| Crystal | Symmetry | Case | Method | Remark | RPA decomposition energy per H$_{2}$ released [eV per molecule] |
|---|---|---|---|---|---|
| tetragonal YLaH$_{4}$ | No. 129 | - | the RPA on a reaction (on r2SCAN's orbitals) | - | 1.90 |
| tetragonal PdSc$_{3}$H$_{4}$ | No. 123 | reaction: release_H2 | the RPA on a reaction (on r2SCAN's orbitals, with some energies from r2SCAN) | with the correction of another form of a product | 1.86 |
| cubic FeSr$_{2}$H$_{6}$ | No. 225 | reaction: release_H2 | the RPA on a reaction (on r2SCAN's orbitals) | - | 0.95 |